Simulation summary

Formula, System, Theory, Remark, Result
non-crystalline In–Ga–Zn oxide with [In]:[Ga]:[Zn] = 10:1:1, "O atom (bonded to 3 In at 2.08 to 2.17 Å), defect-free quenched configuration #3", LAK on r²SCAN geometries, such values missed their lab check; a learned potential made the glass, ¹⁷O quadrupole coupling constant (C_Q) 2.91 MHz
amorphous In-Zn oxide (In:Zn = 1:5), "Zn atom (bonded to 4 O at 1.90 to 2.11 Å), defect-free, quenched sample 1", r2SCAN, such values missed their lab check; a learned potential made the glass, nuclear quadrupole coupling constant C_Q of ⁶⁷Zn -25.0 MHz; asymmetry parameter of the nuclear quadrupole interaction 0.58